| Crystal | Space group | Case | Theory | Remark | Cleaving energy [J m-2] |
|---|---|---|---|---|---|
| Pt3Se4S2 | R3 | two-dimensional structure, 1 monolayer | PBE+D3(BJ) | - | 0.63 |
| NbWS4 | Cm | sheet, 1 layer | rev-vdW-DF2 | - | 0.44 |
| Sc2SeTe2 | R-3m | sheet, 2 layers | rev-vdW-DF2 | - | 0.35 |
| PbBr2 | Pnma | two-dimensional structure, 2-layer stack | rev-vdW-DF2 | - | 0.16 |
| C | Fmmm | sheet, 2 layers | non-SCC DFTB+LJ (tight binding) | doubtful: it includes the strain energy of another functional's geometry | 0.59 |
| beta-MoTe2 | - | two-dimensional structure, 2-layer stack | PBE+D3(BJ) | - | 0.62 |
| In2SeS | P63mc | sheet, 1 layer | PET-OMat-S+D3(BJ) (machine-learned potential) | - | 0.31 |
| BP | P63/mmc | two-dimensional structure, 2-layer stack | rev-vdW-DF2 | - | 0.38 |
| 1T-TiSe2 | - | two-dimensional structure, 1 monolayer | LDA | - | 0.32 |
| Sb2SSeTe | R3m | two-dimensional structure, 3-layer stack | PBE+D3(BJ) | - | 0.43 |
| BiSb5Te9 | Cm | two-dimensional structure, 1 monolayer | r2SCAN+D3(BJ) | - | 0.32 |
| BiSb3Te6 | Cm | two-dimensional structure, 2-layer stack | PET-OMAD-S+D3(BJ) (machine-learned potential) | - | 0.79 |